DFT results

| formula | symmetry | case | theory | remark | result | lab value |
|---|---|---|---|---|---|---|
| Y4MnFe3O12 | Pc | - | r2SCAN meta-GGA | - | average volume per atom 11 Å³/atom | - |
| orthorhombic GdScUO₆ | Pmmn | - | r2SCAN meta-GGA | - | density ρ 8.24 g/cm3; energy above the convex hull of competing phases 29 meV atom⁻¹; E_coh 7.01 eV per atom | - |
| monoclinic LaLuGa₂O₆ | C2/c | - | r2SCAN meta-GGA | - | heat of formation -3.0 eV per atom | - |
| monoclinic Sr₂Ga₂SiO₇ | P2₁ | - | r2SCAN meta-GGA | - | net magnetization 0.0 μB/atom | - |
| Mn2Ga6P | I4/mcm | no spin | r2SCAN meta-GGA | - | heat of formation 0.1 eV per atom | - |
| tetragonal Ba₅TbTe₃ | I4/mmm | - | r2SCAN meta-GGA | 4f moments left out; the magnetic order is undecided | net magnetization 0.0 μB/atom | - |
| tetragonal Be₃P₂ | P4₂/nmc | - | diffusion Monte Carlo on cohesion (with LDA's fixed nodes) | - | diffusion Monte Carlo cohesive energy 3.66 eV per atom | - |
| Ti2CS | P63/mmc | - | derived from r2SCAN and from the RPA on formation and cohesion (on r2SCAN's orbitals) | - | unsigned error in the DFT E_form relative to RPA 0.06 eV per atom | - |
| tetragonal BaGeSb₂ | I-42d | - | r2SCAN meta-GGA | - | average volume per atom 35 Å³/atom | - |
| Ca3NbO5 | P21/c | - | r2SCAN meta-GGA | - | heat of formation -3.1 eV per atom | - |
| tetragonal BeHgGe₂As₄ | I-42m | start: HSE06 | G0W0@HSE06 with spin-orbit coupling | - | G0W0 class margin 0.24 eV; E_inv (G0W0, negative for inverted bands) 0.24 eV | - |
| orthorhombic PbFe₂O₄ | Ama2 | transition: Néel | HSE06 fit to orders | - | mean-field T_N from exchange constants fitted to magnetic orderings in HSE06 1188 K; paramagnetic Curie temperature θ_p by energy-mapping analysis with HSE06 -1232 K; magnon bandwidth from HSE06 energy mapping 122 meV; magnon velocity from HSE06 energy mapping 38.4 km s⁻¹ | - |
| orthorhombic HfFeP | Pnma | (013)-oriented surface, spin-restricted | DFT (PBEsol) | - | surface energy σ 2.5 J/m2 | - |
| orthorhombic CrMn₂Co₃B₃ | Pmma | (201)-oriented surface | r2SCAN meta-GGA | - | surface energy σ 2.8 J/m2 | - |
| monoclinic In₂Ge₃N₄ | P2₁/m | - | r2SCAN meta-GGA | - | energy above the convex hull of competing phases 61 meV atom⁻¹; E_coh 4.02 eV per atom; density of states at the Fermi energy 0.10 per eV per atom | - |
| orthorhombic Mn₃PdF₈ | Cmmm | (110)-oriented surface | r2SCAN+U | - | surface energy σ 0.7 J/m2 | - |
| orthorhombic FeMoF₆ | Imma | - | r2SCAN+U | - | energy above the convex hull of competing phases 32 meV atom⁻¹ | - |
| monoclinic Mn₂Ni₃Si₃ | P2₁/m | - | r2SCAN meta-GGA | the magnetic order is undecided | highest magnetic moment on any atom 3.31 μB; saturation magnetisation μ_0M_s 0.40 T; modulus of the electron spin polarization P(E_F) 17 %; energy by which FM order is favored over the best competing order -2 meV per magnetic atom | - |
| Rb2HfTeO6 | Fm-3m | (311) surface | r2SCAN+rVV10 | - | surface energy σ 1.2 J/m2 | - |
| CaCN2 | Pnnm | - | r2SCAN meta-GGA | - | density ρ 2.41 g/cm3; E_coh 5.82 eV per atom | CaCN2 (R-3m): density 2.3 g/cm³ (given as specific gravity) |
| monoclinic GaZr₃N₅ | Cm | - | r2SCAN meta-GGA | the magnetic order is undecided | highest magnetic moment on any atom 0.12 μB; saturation magnetisation μ_0M_s 0.00 T; modulus of the electron spin polarization P(E_F) 27 % | - |
| triclinic AuGe₂BO₆ | P1 | spin-restricted | r2SCAN meta-GGA | - | heat of formation -1.6 eV per atom | - |
| Cu3ZnBeO5 | P42mc | - | HSE06 hybrid DFT | - | average volume per atom 10 Å³/atom | - |
| LiCdZnInTe4 | I-4 | light: lamp, lifetime: 1, gap: HSE06, bands: semilocal | AMSET (on r2SCAN's bands) | - | μ_e in the photovoltaic cell 280.1 cm²/Vs; hole mobility (μ_h) of the cell's absorber 39.9 cm²/Vs | - |